Within r2SCAN+rVV10, CrV₃S₈ (space group P6̄m2, no. 187) is found to have a slope of ln(magnetic moment) vs. ln(volume) of 0.72 and a bulk modulus −V(∂P/∂V) of 33.1 GPa.

Within r2SCAN meta-GGA, Ca₂MnIr₄Ge₃ (space group P4̄m2, no. 115) is found to have a slope of ln(magnetic moment) vs. ln(volume) of 0.48 and a bulk modulus −V(∂P/∂V) of 145 GPa.

Ni₅Cu₄ (space group I4/mmm, no. 139) was studied in r2SCAN meta-GGA, where its slope of ln(magnetic moment) vs. ln(volume) equals 1.11 and its bulk modulus −V(∂P/∂V) equals 195 GPa.

Within r2SCAN+U, Ba₄Bi₃NiO₁₂ (space group Im3̄m, no. 229) is found to have a slope of ln(magnetic moment) vs. ln(volume) of 0.11 and a bulk modulus −V(∂P/∂V) of 122 GPa.

CoNi₈Cu₂ (space group C2/m, no. 12) was studied in r2SCAN meta-GGA, where its slope of ln(magnetic moment) vs. ln(volume) equals 0.75 and its bulk modulus −V(∂P/∂V) equals 207 GPa.

SrScAu (space group P4/nmm, no. 129) was studied in r2SCAN meta-GGA, where its slope of ln(magnetic moment) vs. ln(volume) equals -1.03 and its bulk modulus −V(∂P/∂V) equals 44.1 GPa.

Ca₃Y₂Sb₃O₁₄ (space group C2/m, no. 12) was studied in r2SCAN meta-GGA, where its slope of ln(magnetic moment) vs. ln(volume) equals 0.18 and its bulk modulus −V(∂P/∂V) equals 143 GPa.

V₅Fe (space group Cmmm, no. 65) was studied in r2SCAN meta-GGA, where its slope of ln(magnetic moment) vs. ln(volume) equals 13.0 and its bulk modulus −V(∂P/∂V) equals 152 GPa.